Calculated properties

Crystal  Space group  System  Theory  Remark  Formation energy E_f [eV]
TaNb7As2P6  Cm  neutral Nb vacancy (site 2 of 7), 32-atom cell, from the pure elements  SG4  doubtful: it includes the strain energy of another functional's geometry  4.82
Ca-Mg-Au compound CaMg2Au2  P4/mmm  Au_Ca^{0}, 30-site supercell, all Δμ = 0 relative to the elemental phases  HSE06  doubtful: it includes the strain energy of another functional's geometry  2.37
AlGa3N2As2  Pm  As_N^{0} (next to 1 Al and 3 Ga), 32-site supercell, all Δμ = 0 relative to the elemental phases  r2SCAN  -  -0.46
TcF2Cl2  Cmmm  Cl_Tc^{0}, 30-site supercell, all Δμ = 0 relative to the elemental phases  rVV10  -  4.87
ordered Ge0.75Si0.25  I-42d  Vac_Si^{0}, in the germanium-rich limit, using a cell of 64 atoms  optB88-vdW  doubtful: it includes the strain energy of another functional's geometry  1.68
CuCd2GaTe4 (copper cadmium gallium telluride)  I-42m  Ga_Cu^{0}, 32-site supercell, all Δμ = 0 relative to the elemental phases  r2SCAN  doubtful  1.30
Ga3Al4N7 (gallium aluminum nitride)  C2/m  Vac_Al^{0} (site 1 of 2), 42-site supercell, all Δμ = 0 relative to the elemental phases  r2SCAN+rVV10  doubtful: it includes the strain energy of another functional's geometry  7.76
Ca2VO3 (calcium vanadium oxide)  Immm  Va_V^{0}, 36-site supercell, all Δμ = 0 relative to the elemental phases  vdW-DF2  doubtful: it includes the strain energy of another functional's geometry  -0.12